First-principles data

Mo(321) surface with adsorbed Mo(CH$_3$C(O)CHC(CH$_2$)O) by rev-vdW-DF2 -> nearest-neighbor distance from adsorbate Mo to surface Mo 2.49 Å, d(C_ads–Mo_surf), shortest 2.22 Å, d(H_ads–Mo_surf), shortest 2.11 Å, d(O_ads–Mo_surf), shortest 2.08 Å, internal Mo-C bond length of the adsorbate 2.54 Å, length of the longest C-C bond within the adsorbed species 1.52 Å
Si(111) with a monolayer of H (one on each outermost Si atom), etch step (*Si)3Si• + CHF3(g) → (*Si)3SiF + CHF2(g) (the dangling bond taking F from CHF3), cell area 1.15 nm² by r2SCAN+rVV10 -> ZPE correction to E$_a$ (adsorbed state → TS) -0.08 eV, ZPE correction to the transition-state energy relative to the separated reactants -0.07 eV, ZPE correction to E$_{ads}$ (before reaction) 0.01 eV, ZPE(separated products) − ZPE(separated reactants) -0.09 eV
N dangling bond (backed by two Si) near the interface of Si$_3$N$_4$ on Si(001), 0.1 Å into the amorphous Si3N4 from interface 1, total charge 0, reaction: N• + H2 → N-H + H by RPBE + transition-state theory with a kT/h prefactor (remark: one path at one site in one model; the released atom ends up bonded, not free; a carrier stays in the bands, so the reacting atoms have another charge; not checked against measurements) -> log10(k$_f$/s⁻¹) with zero-point energy correction at 125 °C 7.2, log10(k$_f$/s⁻¹) with zero-point energy correction at 400 °C 9.7, log10(k$_{reverse}$ [s⁻¹]) at 125 °C, incl. ZPE -0.2, log10(k$_{reverse}$ [s⁻¹]) at 400 °C, incl. ZPE 5.4
amorphous InGaZnO4 of low density (5.53 g/cm³), O atom (bonded to 3 In and 1 Zn; 3.69 Å from the defect) at interstitial H (charge -1; as H on metal; nearest metals Zn at 1.6 Å, In at 2.0 Å, Zn at 3.2 Å, Zn at 3.3 Å and In at 3.7 Å) by LAK on r2SCAN geometries (remark: such values missed their lab check; a learned potential made the glass; usually not the lowest form at this charge) -> ¹⁷O NMR quadrupolar coupling parameter C_Q -3.02 MHz
dangling bond on twofold Si-coordinated N with H added near the Si$_2$N$_2$O/Si(001) interface, distance from interface 2 into the amorphous Si$_2$N$_2$O: 4.7 Å by DFT (r2SCAN) (remark: one site in one model; this method missed its lab check) -> d(N-H), q = 0 1.011 Å, harmonic wavenumber of the N-H stretching vibration for charge state 0 3557 1/cm, anharmonically corrected N-H stretching frequency, q = 0 3409 1/cm, harmonic N-D stretch wavenumber at charge state 0 2599 1/cm, anharmonic N-deuterium stretching vibrational frequency in the 0 charge state 2519 1/cm
vacant O site in amorphous In–Zn oxide (In:Zn = 1:5), mean over sites, E$_F$ = E$_{CBM}$, vs. ½O$_2$ by hybrid DFT (HSE06) (remark: a learned potential made the glass; not checked against measurements) -> defect formation energy, q = +2 2.72 eV
Nd on the Al site at the 180° domain boundary on the (10-10) plane in wurtzite AlN, zigzag-type IDB*, defect charge state 0, defect coverage of one per 93 Å² of wall by PBEsol on r2SCAN+rVV10 geometries (remark: not checked against measurements) -> binding energy of the defect to the domain wall, positive for attraction 0.034 eV, energy difference between the two domains (absolute value) 0.000 eV
gaseous CoCl2Br, name: bromodichlorocobalt by ωB97M-V//ωB97X-D3(BJ) -> Co 3d weight in the excess-electron MO of the relaxed anion 87 %, Cl 3p weight in the excess-electron MO of the relaxed anion 12 %, root-mean-square radius of the excess electron's orbital at the optimized anion geometry 1.1 Å
rutile TiO$_2$ with 1 Ti replaced by Ba and 2 interstitial hydrogen in a supercell of 16 formula units, lowest-energy arrangement identified, unstressed, P1, a ≤ b in the ideal rutile setting, single-domain constant-strain response at 0 K by DFT-LDA (remark: the same calculation in r2SCAN+rVV10 missed its lab check; the rutile cell is partly reconstructed; the rutile cell can't hold a distortion that may lower it; the cell is polar, so this may be a frozen ferroelectric's response; undoped rutile TiO2 comes out much too soft) -> orientationally averaged static dielectric constant 126, zero-frequency relative permittivity along a 129, static dielectric constant along b 129, total (ionic + electronic) dielectric constant in the c direction 121
interstitial H near the interface of monoclinic HfO2(001) on amorphous SiO2, 5.6 Å into the monoclinic HfO2 from interface 2, bonded to 1 O at charge +1, bonded to 3 Hf at charge -1 by hybrid DFT (HSE06) (remark: one site in one model; its depth differs with its charge; this method missed its lab check; includes rebonding) -> 1D configuration coordinate offset ΔQ, charge states +1/-1 6.6 amu^½ Å
Ir$_{65}$P$_{35}$ as a non-crystalline solid, melted and then quenched by LDA on PBEsol geometries (remark: a learned potential made the glass) -> Fermi-level density of states 0.58 states/(eV atom)
RuSi in Pm-3m, interstitial Si, in an open site, not as a dumbbell, lowest such form found by DFT (r2SCAN) -> relaxation volume V$_{rel}$ calculated with a supercell of 108 lattice sites 24.8 Å3
one Zn atom on free-standing monolayer 1H-TaS2 with one S vacancy in the upper face, at the transition state for passing through by rev-vdW-DF2 -> E$_{def}$ of the sheet 3.88 eV
unsupported 6-cation-layer slab model of the rutile (P42/mnm) TiO$_2$ (101) surface, 2 by 1 cell, each surface having taken up 2 NH$_3$ for every 50 Å² by r2SCAN+rVV10 (remark: not checked against measurements) -> effective CN in cation plane 1, numbered from the surface inward and averaged over both faces 4.7, effective CN in cation plane 2, numbered from the surface inward and averaged over both faces 5.7, effective CN in cation plane 3, numbered from the surface inward and averaged over both faces 5.9
clean Ru(0001), reaction Ru(EtCp)2 → C14H17Ru* + H* (by C-H scission; Ru(EtCp)2 = bis(ethylcyclopentadienyl)ruthenium), cell footprint 1.01 nm², gas pressure set to 10 Pa by transition-state theory on rev-vdW-DF2//r2SCAN+rVV10 (remark: this method missed its lab check on sticking probabilities; a higher saddle may lie on the way; crowded by its periodic images) -> log10(k_−1/s⁻¹) for the reverse step at 250 °C 8.1, log10 of the reaction probability at 250 °C 0.0
3-atom Ru nanocluster on a single-layer 1T-SnS$_2$ nanosheet, no reaction with the surface by DFT (PBEsol) (remark: the same calculation in r2SCAN+rVV10 missed its lab check; a much lower form may have been missed; rests on an intact structure that is metastable against reacting with the surface; its magnetic state differs between methods; the flat form isn't level) -> energy of the heaped or upright form less the flat-lying form 0.79 eV